First-principles data

Ba2NF (space group R-3m), (0001)-plane biaxial strain: +2.4%, cell clamped out of plane
functional: r2SCAN
remark: doubtful
mean electronic dielectric constant ε_∞: 4.767
direction-averaged n(0): 2.183

BaSr2Sc4O9 (space group R-3m)
functional: PBEsol
mean electronic dielectric constant ε_∞: 4.525
direction-averaged n(0): 2.127
extraordinary minus ordinary refractive index: 0.074